Calculated properties

Formula, Space group, Case, Functional, Remark, Result
cassiterite (stannic oxide), -, "complex of H at an interstitial site and an In atom occupying a Sn lattice site, ground-state configuration in each charge state", HSE06 hybrid DFT, the supercell may bias an open shell's anisotropy; not checked against measurements, "change in formation energy per unit tensile biaxial strain in the (001) plane for charge state +1 with the Fermi level at the valence band maximum -115 meV/%; lowest slope of formation energy vs. tensile strain among defect orientations, uniaxial stress along [100], charge +1, Fermi level at the valence band maximum -48 meV/%; max. dE_f/dε over orientations (uniaxial stress ∥ [100], tensile ε > 0, q = +1, EF = E_VBM) 1 meV/%"
beta-silicon nitride, -, "complex of O at an interstitial site and an O atom occupying a N lattice site, ground-state configuration in each charge state", HSE06 hybrid DFT, the supercell may bias an open shell's anisotropy; not checked against measurements, "strain derivative of the formation energy in charge state 0 under tensile biaxial strain in the (001) plane -145 meV/%; lowest slope of formation energy vs. tensile strain among defect orientations, uniaxial stress along [100], charge 0 -58 meV/%; strain derivative of the defect formation energy for uniaxial stress along [100] (tensile strain positive), charge state 0, maximum over defect orientations -30 meV/%"
hafnium orthosilicate, I4_1/amd, "missing Si atom, ground-state configuration in each charge state", HSEsol, the same atoms are lower as another defect; the supercell may bias an open shell's anisotropy; not checked against measurements, "strain derivative of the formation energy in charge state 0 under tensile biaxial strain in the (001) plane -89 meV/%; lowest slope of formation energy vs. tensile strain among defect orientations, uniaxial stress along [100], charge 0 -53 meV/%; strain derivative of the defect formation energy for uniaxial stress along [100] (tensile strain positive), charge state 0, maximum over defect orientations -32 meV/%"
anatase TiO2, I41/amd, "Al on Ti's site next to N on O's site, in its lowest form at each charge", DD-r2SCAN, the supercell may bias an open shell's anisotropy; not checked against measurements, "change in formation energy per unit tensile biaxial strain in the (001) plane for charge state +1 with the Fermi level at the valence band maximum 19 meV/%; lowest slope of formation energy vs. tensile strain among defect orientations, uniaxial stress along [100], charge +1, Fermi level at the valence band maximum -61 meV/%; max. dE_f/dε over orientations (uniaxial stress ∥ [100], tensile ε > 0, q = +1, EF = E_VBM) 76 meV/%"
beta-gallium(III) oxide, C2/m, "Ag atom occupying a Ga lattice site, ground-state configuration in each charge state", HSE06 hybrid DFT, the supercell may bias an open shell's anisotropy; not checked against measurements, "strain derivative of the formation energy in charge state 0 under tensile biaxial strain in the (001) plane -118 meV/%; formation energy change per unit tensile strain under [100] uniaxial stress, defect charge 0 -23 meV/%"
m-hafnia, -, "Mn atom occupying a Hf lattice site, ground-state configuration in each charge state", DD-r2SCAN, the supercell may bias an open shell's anisotropy; not checked against measurements, "strain derivative of the formation energy in charge state 0 under tensile biaxial strain in the (001) plane 189 meV/%; formation energy change per unit tensile strain under [100] uniaxial stress, defect charge 0 28 meV/%"
A-type lanthana, -, "Co atom occupying a La lattice site, ground-state configuration in each charge state", r2SCAN meta-GGA, the supercell may bias an open shell's anisotropy; not checked against measurements, "change in formation energy per unit tensile biaxial strain in the (001) plane for charge state -2 with the Fermi level at the valence band maximum -133 meV/%; lowest slope of formation energy vs. tensile strain among defect orientations, uniaxial stress along [100], charge -2, Fermi level at the valence band maximum -30 meV/%; max. dE_f/dε over orientations (uniaxial stress ∥ [100], tensile ε > 0, q = -2, EF = E_VBM) -20 meV/%"
monoclinic ZrO2, P21/c, "Fe on Zr's site, in its lowest form at each charge", HSE06 hybrid DFT, the supercell may bias an open shell's anisotropy; not checked against measurements, "change in formation energy per unit tensile biaxial strain in the (001) plane for charge state -2 with the Fermi level at the valence band maximum -100 meV/%; formation energy change per unit tensile strain under [100] uniaxial stress, q = -2, EF at the valence band maximum -83 meV/%"
alpha-Al2O3, R-3c, "Mg on Al's site next to interstitial H, in its lowest form at each charge", HSE06 hybrid DFT, the supercell may bias an open shell's anisotropy; not checked against measurements, "change in formation energy per unit tensile biaxial strain in the (001) plane for charge state +2 with the Fermi level at the valence band maximum -100 meV/%; lowest slope of formation energy vs. tensile strain among defect orientations, uniaxial stress along [100], charge +2, Fermi level at the valence band maximum -49 meV/%; max. dE_f/dε over orientations (uniaxial stress ∥ [100], tensile ε > 0, q = +2, EF = E_VBM) -26 meV/%"
Si2N2O, Cmc21, "O on N's site next to a vacancy of N, in its lowest form at each charge", r2SCAN meta-GGA, the supercell may bias an open shell's anisotropy; not checked against measurements, "change in formation energy per unit tensile biaxial strain in the (001) plane for charge state -1 with the Fermi level at the valence band maximum -143 meV/%; formation energy change per unit tensile strain under [100] uniaxial stress, q = -1, EF at the valence band maximum 7 meV/%"
cubic yttria, Ia-3, "complex of H at an interstitial site and a N atom occupying an O lattice site, ground-state configuration in each charge state", r2SCAN meta-GGA, the pair may not be bound; the supercell may bias an open shell's anisotropy; not checked against measurements, "lower bound over defect orientations of the formation energy change per unit tensile biaxial strain in the (001) plane, charge +3, Fermi level at VBM -177 meV/%; largest (most positive) strain derivative of the formation energy among defect orientations, (001) biaxial tension, charge state +3, Fermi level at the valence band maximum -1 meV/%; lowest slope of formation energy vs. tensile strain among defect orientations, uniaxial stress along [110], charge +3, Fermi level at the valence band maximum -83 meV/%; max. dE_f/dε over orientations (uniaxial stress ∥ [110], tensile ε > 0, q = +3, EF = E_VBM) 23 meV/%"
α-quartz SiO2, P3221, "Cu on Si's site, in its lowest form at each charge", DD-r2SCAN, the supercell may bias an open shell's anisotropy; not checked against measurements, "change in formation energy per unit tensile biaxial strain in the (001) plane for charge state -2 with the Fermi level at the valence band maximum -69 meV/%; lowest slope of formation energy vs. tensile strain among defect orientations, uniaxial stress along [100], charge -2, Fermi level at the valence band maximum -44 meV/%; max. dE_f/dε over orientations (uniaxial stress ∥ [100], tensile ε > 0, q = -2, EF = E_VBM) -6 meV/%"
IGZO, P2/m, "complex of a N atom occupying an O lattice site and a Ga-on-Zn antisite, cation-ordered phase, lowest-total-energy configuration at each defect charge", HSE06 hybrid DFT, the supercell may bias an open shell's anisotropy; not checked against measurements, "change in formation energy per unit tensile biaxial strain in the (001) plane for charge state +1 with the Fermi level at the valence band maximum 98 meV/%; formation energy change per unit tensile strain under [100] uniaxial stress, q = +1, EF at the valence band maximum 29 meV/%"
HZO, Pc, "C atom occupying an O lattice site, alloy with ordered site occupancies, energetically preferred defect structure taken separately for each charge", r2SCAN meta-GGA, the supercell may bias an open shell's anisotropy; not checked against measurements, "change in formation energy per unit tensile biaxial strain in the (001) plane for charge state +3 with the Fermi level at the valence band maximum -120 meV/%; formation energy change per unit tensile strain under [100] uniaxial stress, q = +3, EF at the valence band maximum -37 meV/%"
bixbyite indium(III) oxide, Ia-3, "Ru atom occupying an In lattice site, ground-state configuration in each charge state", HSE06 hybrid DFT, the supercell may bias an open shell's anisotropy; not checked against measurements, "lower bound over defect orientations of the formation energy change per unit tensile biaxial strain in the (001) plane, charge +1, Fermi level at VBM 49 meV/%; largest (most positive) strain derivative of the formation energy among defect orientations, (001) biaxial tension, charge state +1, Fermi level at the valence band maximum 79 meV/%; lowest slope of formation energy vs. tensile strain among defect orientations, uniaxial stress along [110], charge +1, Fermi level at the valence band maximum 15 meV/%; max. dE_f/dε over orientations (uniaxial stress ∥ [110], tensile ε > 0, q = +1, EF = E_VBM) 37 meV/%"
magnesia, -, "complex of a N atom occupying an O lattice site and a F atom occupying an O lattice site, ground-state configuration in each charge state", r2SCAN meta-GGA, the supercell may bias an open shell's anisotropy; not checked against measurements, "lower bound over defect orientations of the formation energy change per unit tensile biaxial strain in the (001) plane, charge +1, Fermi level at VBM -77 meV/%; largest (most positive) strain derivative of the formation energy among defect orientations, (001) biaxial tension, charge state +1, Fermi level at the valence band maximum -64 meV/%; lowest slope of formation energy vs. tensile strain among defect orientations, uniaxial stress along [110], charge +1, Fermi level at the valence band maximum -54 meV/%; max. dE_f/dε over orientations (uniaxial stress ∥ [110], tensile ε > 0, q = +1, EF = E_VBM) -19 meV/%"
rutile GeO2, P42/mnm, "Mo on Ge's site, in its lowest form at each charge", r2SCAN meta-GGA, the supercell may bias an open shell's anisotropy; not checked against measurements, "strain derivative of the formation energy in charge state 0 under tensile biaxial strain in the (001) plane -82 meV/%; formation energy change per unit tensile strain under [100] uniaxial stress, defect charge 0 -22 meV/%"